Computed values

compound & symmetry & theory & remark & formation energy [eV per atom] \\
\hline
CdZn$_2$STe$_2$ & C222 & MACE-MPA-0 (machine-learned potential) & - & -0.37 \\
BaSnZr$_2$O$_6$ & Amm2 & PBEsol & - & -2.97 \\
Cu3Li & Pm-3m & SevenNet-0 (machine-learned potential) & - & -0.05 \\
silver aluminum disulfide & R3m & PET-MAD-S 1.6 (machine-learned potential) & - & -0.85 \\
WZrTe$_4$ & Cmm2 & HSE06 & doubtful: it includes the strain energy of another functional's geometry & -0.45 \\
Mg$_3$YLu$_2$Co$_2$Au & Amm2 & PBEsol & - & -0.27 \\
trigonal Mg₆SSeTe₄ & P3m1 & r2SCAN & - & -1.19 \\
Mn$_4$CoPd$_{15}$ & P4/mmm & PBEsol & - & -0.15 \\
Mg2AgAlS4 & Ama2 & LDA & doubtful: it includes the strain energy of another functional's geometry & -1.17 \\
Pd$_4$Cd$_3$Al & I4/mmm & r2SCAN & - & -0.55 \\
AlSBr & P2$_1$/m & rev-vdW-DF2 & - & -1.28 \\
SrCaAgN & Cmcm & r2SCAN & - & -0.65 \\
PtTaF$_6$ & C2/m & LDA & doubtful: it includes the strain energy of another functional's geometry & -2.39 \\
ScAgNiGa & F-43m & RPA@r²SCAN & - & -0.36 \\
V$_5$CrFe$_4$ & P4/mmm & PBEsol & - & -0.17 \\
Hf$_2$ZrMoSe$_8$ & C2/m & rev-vdW-DF2 & - & -1.06 \\